We ran HSE on a pair made of a F interstitial and a Ga substitutional on In in bixbyite In$_{2}$O$_{3}$ (charge 0, spin 1/2, on the In site with 6 O at a mean 2.18 Å, about C1 symmetry, nucleus: In with 1 F at 2.14 Å and 6 O at 2.15 to 2.27 Å, 2.24 Å from the atom with the most spin) (remark: the isotropic part lacks core polarization) and found that its isotropic part of the ¹¹⁵In hyperfine interaction is -50.9 MHz and its ¹¹⁵In dipolar hyperfine coupling T (A∥ = A$_{iso}$ + 2T) is -1.12 MHz.